Calculated properties

Ru(0001) slab with a SiH adsorbate layer, simulation cell of 1.02 nm² in the surface plane; rev-vdW-DF2; work function (9.8 per nm²): 4.31 eV; mean Bader charge per adsorbate (9.8 per nm²): 0.46 e; work function (11.8 per nm²): 4.14 eV; mean Bader charge per adsorbate (11.8 per nm²): 0.47 e; work function (13.8 per nm²): 3.93 eV; mean Bader charge per adsorbate (13.8 per nm²): 0.49 e
CoSi2(111) terminating in a Si-Co-Si sandwich layer, without adsorbates, inhibitor layer of butanethiol (bound by BuSH → C4H9S* + H*), A = 1.10 nm², θ = 0.9 molecules nm⁻²; r2SCAN+rVV10; work function: 4.53 eV
an adlayer of NO on Si-terminated C54-TiSi2(111), 1.36 nm² cell; rev-vdW-DF2 (remark: the surface itself rearranges; at best metastable in rev-vdW-DF2; a structure isn't fully relaxed); work function (10.3 per nm²): 5.98 eV; mean Bader charge per adsorbate (10.3 per nm²): -1.74 e
RhAl intermetallic (No. 221), freestanding NW (wire axis ∥ [100], D = 0.82 nm), modeled as a periodic Al6Rh6 cell of 12 atoms; RPBE on rescaled r2SCAN geometries (remark: this method missed its lab check on elements' work functions); work function: 4.11 eV
Ru2Si (ruthenium silicide) (No. 62), freestanding NW (wire axis ∥ [010], D = 0.45 nm), modeled as a periodic Ru3Si2 cell of 5 atoms; RPBE on rescaled r2SCAN geometries (remark: this method missed its lab check on elements' work functions); work function: 4.17 eV
Cu (No. 225), freestanding NW (wire axis ∥ [111], D = 0.85 nm), periodic cell containing 31 atoms; RPBE on rescaled r2SCAN geometries (remark: this method missed its lab check on elements' work functions); work function: 4.13 eV
coherent epitaxial Mo film on Au(100), film thickness of 2 monolayers; r2SCAN+rVV10; work function: 4.38 eV; shortest distance from the first layer to substrate Au: 2.85 Å; Bader charge per atom of the first layer: 0.44 e; magnitude of the top layer's Hirshfeld spin moment per atom: 0.00 μB; top layer's d-band centre relative to the Fermi level: -0.20 eV
coherent epitaxial Ir film on Nb(110), film thickness 1 ML; r2SCAN+rVV10; work function: 4.74 eV; shortest distance from the first layer to substrate Nb: 2.60 Å; Bader charge per atom of the first layer: -0.62 e; magnitude of the top layer's Hirshfeld spin moment per atom: 0.28 μB; top layer's d-band centre relative to the Fermi level: -1.77 eV
CuAl2 intermetallic (No. 140), free-standing (101) nanofilm (thickness 0.75 nm), 12-atomic-layer slab, Al-terminated on both sides, unrelaxed spacing of 0.34 Å to the subsurface Cu layer; RPBE on rescaled r2SCAN geometries (remark: this method missed its lab check on elements' work functions); work function: 4.37 eV
NiSi2 (Fm-3m), free-standing 1.24 nm thick (111) film, 12 atomic layers, both faces Si-terminated and cut 0.78 Å above the next Ni layer, with 8 F atoms/nm² adsorbed in an ordered layer on the top face; RPBE on rescaled r2SCAN geometries (remark: this method missed its lab check on elements' work functions); work function (mean of the top and bottom faces): 5.42 eV
Rh (No. 225), free-standing (111) nanofilm (thickness 2.2 nm), 10-atomic-layer-thick film; RPBE on rescaled r2SCAN geometries (remark: this method missed its lab check on elements' work functions); work function: 4.95 eV
an adlayer of MoCp on Si-terminated tetragonal MoSi2(112), 1.24 nm² cell; rev-vdW-DF2 (remark: a forced packing, past saturation); work function (4.8 per nm²): 4.35 eV; mean Bader charge per adsorbate (4.8 per nm²): 0.06 e
coherent epitaxial Ti film on Re(0001), film thickness of 2 monolayers; r2SCAN+rVV10; work function: 4.34 eV; shortest distance from the first layer to substrate Re: 2.69 Å; magnitude of the top layer's Hirshfeld spin moment per atom: 1.10 μB; top layer's d-band centre relative to the Fermi level: 1.33 eV
clean molybdenum (110) surface, full inhibitor layer of trimethylamine (bound by NMe3 → C3H8N* + ½ H2), A = 1.54 nm², θ = 3.3 molecules nm⁻²; r2SCAN+rVV10 (remark: its electronic state is in doubt); work function: 2.33 eV
NiAl (Pm-3m), free-standing 3.04 nm thick (110) film, 15 atomic layers, with 8.6 N atoms/nm² adsorbed in an ordered layer on the top face; r²SCAN (remark: this method missed its lab check on elements' work functions; the adsorbed layer is unstable against desorbing as molecules); work function (mean of the top and bottom faces): 5.35 eV
adlayer of Cp on Si-terminated MnP-type RhSi(011) (axes b < a < c), simulation cell of 1.58 nm² in the surface plane; rev-vdW-DF2; work function (2.5 per nm²): 4.30 eV; mean Bader charge per adsorbate (2.5 per nm²): -0.87 e; work function (3.2 per nm²): 4.40 eV; mean Bader charge per adsorbate (3.2 per nm²): -0.70 e; work function (3.8 per nm²): 4.44 eV; mean Bader charge per adsorbate (3.8 per nm²): -0.68 e
NiSi (nickel silicide) (No. 62), freestanding NW (wire axis ∥ [100], D = 0.77 nm), modeled as a periodic Ni10Si10 cell of 20 atoms; RPBE on rescaled r2SCAN geometries (remark: this method missed its lab check on elements' work functions; partly reconstructed from the ideal cut); work function: 4.42 eV
pseudomorphic Rh on Cu(111), 2 monolayers; r2SCAN+rVV10; work function: 5.34 eV; shortest distance from the first layer to substrate Cu: 2.63 Å; Bader charge per atom of the first layer: -0.06 e; magnitude of the top layer's Hirshfeld spin moment per atom: 0.00 μB; top layer's d-band centre relative to the Fermi level: -2.28 eV
epitaxial Ru film lattice-matched in plane to the bare MgO(100) substrate, film thickness 1 ML; r2SCAN+rVV10; work function: 4.89 eV; shortest distance from the first layer to substrate O: 2.31 Å; Bader charge per atom of the first layer: -0.10 e; magnitude of the top layer's Hirshfeld spin moment per atom: 2.58 μB; top layer's d-band centre relative to the Fermi level: -0.89 eV
an adlayer of MeCp on Al/Sc-terminated Al3Sc(111), 2.03 nm² cell; rev-vdW-DF2; work function (2.0 per nm²): 3.78 eV; mean Bader charge per adsorbate (2.0 per nm²): -0.62 e
an adlayer of acac on Al/Co-terminated CoAl(110), 0.91 nm² cell, acac: acetylacetonate; rev-vdW-DF2 (remark: the program warned about an electronic state); work function (2.2 per nm²): 3.78 eV; mean Bader charge per adsorbate (2.2 per nm²): -1.91 e
adlayer of cod on Al/Ir-terminated IrAl(110), 1.02 nm² cell, cod: 1,5-cyclooctadiene; rev-vdW-DF2; work function (1.0 per nm²): 4.00 eV; mean Bader charge per adsorbate (1.0 per nm²): -0.40 e; work function (2.0 per nm²): 4.07 eV; mean Bader charge per adsorbate (2.0 per nm²): -0.23 e; work function (2.9 per nm²): 3.82 eV; mean Bader charge per adsorbate (2.9 per nm²): -0.24 e
coherent epitaxial Cu film on Ir(111), film thickness of 2 monolayers; r2SCAN+rVV10; work function: 4.48 eV; shortest distance from the first layer to substrate Ir: 2.62 Å; Bader charge per atom of the first layer: 0.16 e; magnitude of the top layer's Hirshfeld spin moment per atom: 0.00 μB; top layer's d-band centre relative to the Fermi level: -2.38 eV
Sc adatom on porous free-standing graphene lacking one six-atom ring, with 6 in-plane N atoms taking the place of the rim atoms, initial adsorption site, periodic layer of 66 atoms per supercell; r2SCAN+rVV10; work function (on the atom's side): 3.95 eV